Simulation summary

Task: estimate the r2SCAN with HSE06 band edges result for Va(O) in Y3O4Br (Cmcm) (direct coordinates 0 0.57 0.25, Wyckoff symbol 4c).
Answer: unpaired electron count at charge +2 0.00, unpaired electron count at charge +1 1, unpaired electron count at charge 0 0.00 and unpaired electron count at charge -1 1

Task: estimate the r2SCAN with HSE06 band edges result for C(N) in VCa3N3 (Cmcm) (8g (0.19, 0.62, 0.25)).
Answer: unpaired electron count at charge 0 1 and unpaired electron count at charge -1 0.00

Q: What does r2SCAN with HSE06 band edges give for interstitial H in Ba2Bi2O5 (P21/c)?
A: The unpaired electron count at charge +1 is 0.00, the unpaired electron count at charge 0 is 1 and the unpaired electron count at charge -1 is 0.00.

Q: What does r2SCAN+rVV10 with HSE06 band edges give for Va(Sb) in YSbSe3 (P2_1/m)?
A: The unpaired electron count at charge -2 is 1 and the unpaired electron count at charge -3 is 0.00.